DFT results

magnesia, boron substituting for magnesium, at the chemical-potential limit giving the lowest formation energy, Δμ(B) = -0.12 eV, Δμ(Mg) = -1.41 eV (elemental references)
functional: r2SCAN with HSE06 band edges
remark: not checked against measurements
formation energy with Fermi level at valence band top (charge +1): -0.95 eV
formation energy with Fermi level at valence band top (charge 0): 4.57 eV
formation energy with Fermi level at valence band top (charge -1): 10.85 eV
formation energy with Fermi level in mid gap: 2.32 eV

rutile stannic oxide (space group P4₂/mnm, #136), interstitial iron atom, at the chemical-potential limit giving the lowest formation energy, Δμ(Fe) = -0.11 eV (elemental reference)
functional: r2SCAN with HSE06 band edges
remark: a lower state may be missing; an unsure finite-size correction; not checked against measurements
formation energy with Fermi level at valence band top (charge +4): -5.23 eV
formation energy with Fermi level at valence band top (charge +3): -4.83 eV
formation energy with Fermi level in mid gap: -0.55 eV

tetragonal BaTiO3 (space group P4mm), As on Ba's site, in the growth that favours it most, with chemical potentials relative to the elements of 0 eV for As and -4.47 eV for Ba
functional: r2SCAN with HSE06 band edges
remark: the perfect host is probably unstable at 0 K; not checked against measurements
formation energy with Fermi level at valence band top (charge +3): -2.26 eV
formation energy with Fermi level at valence band top (charge +2): -2.03 eV
formation energy with Fermi level at valence band top (charge +1): -1.42 eV
formation energy with Fermi level in mid gap: 0.24 eV

zinc-blende AlP (space group F-43m), interstitial As, in the growth that favours it most, with chemical potentials relative to the elements of 0 eV for As
functional: r2SCAN with HSE06 band edges
remark: a lower state may be missing; not checked against measurements
formation energy with Fermi level at valence band top (charge +2): 2.46 eV
formation energy with Fermi level at valence band top (charge +1): 2.81 eV
formation energy with Fermi level at valence band top (charge 0): 4.11 eV
formation energy with Fermi level at valence band top (charge -1): 5.59 eV
formation energy with Fermi level in mid gap: 3.95 eV

2H-molybdenum(IV) sulfide, interstitial fluorine atom, at the chemical-potential limit giving the lowest formation energy, Δμ(F) = -2.67 eV (elemental reference)
functional: r2SCAN+rVV10 with HSE06 band edges
remark: a lower state may be missing; not checked against measurements
formation energy with Fermi level at valence band top (charge +1): 2.18 eV
formation energy with Fermi level at valence band top (charge -1): 2.53 eV
formation energy with Fermi level in mid gap: 1.79 eV

beta-gallia (space group C2/m, #12), carbon substituting for gallium, 4i site, CN = 4 (O), d_avg = 1.85 Å, optimal growth limit for incorporation, with μ_C − μ_C(elemental) = 0 eV and μ_Ga − μ_Ga(elemental) = -2.15 eV
functional: r2SCAN with HSE06 band edges + a hydrogenic model with r2SCAN's band mass
remark: not checked against measurements
formation energy with Fermi level at valence band top (charge 0): 3.10 eV

ferroelectric LiNbO3 (space group R3c), interstitial H, in the growth that favours it most, with chemical potentials relative to the elements of -0.71 eV for H
functional: r2SCAN with HSE06 band edges + a polaron self-interaction correction
remark: a lower state may be missing; not checked against measurements
formation energy with Fermi level at valence band top (charge 0): 1.69 eV

aluminium arsenide, interstitial ruthenium atom, at the chemical-potential limit giving the lowest formation energy, Δμ(Ru) = -0.6 eV (elemental reference)
functional: r2SCAN with HSE06 band edges
remark: a lower state may be missing; not checked against measurements
formation energy with Fermi level at valence band top (charge +2): 1.21 eV
formation energy with Fermi level at valence band top (charge +1): 1.81 eV
formation energy with Fermi level at valence band top (charge 0): 2.85 eV
formation energy with Fermi level at valence band top (charge -1): 5.18 eV
formation energy with Fermi level at valence band top (charge -2): 7.08 eV
formation energy with Fermi level in mid gap: 2.85 eV